[DFT-LDA] Hf₃Ti₂Se₈Te₂, Cl replacing Se (ClSe) (site 1 of 8) in a sheet, 1/16 substitution (remark: doubtful: it includes the strain energy of another functional's geometry): substitutional energy = -1.09 eV
[hybrid DFT (HSE06)] Nb₃GaC₂ (P6₃/mmc, No. 194), Hf replacing Nb (HfNb) (3-fold site), 1/24 substitution: substitutional energy = -0.24 eV
[SevenNet-l3i5 (machine-learned potential)] Hf₆PtSe₂ (P31m, No. 157), I replacing Se (ISe), 1/12 substitution: substitutional energy = 2.18 eV
[BEEF-vdW] L12 TaCo3 (Pm-3m), Ag substituting for Co, 1 in 24: substitutional energy = 1.79 eV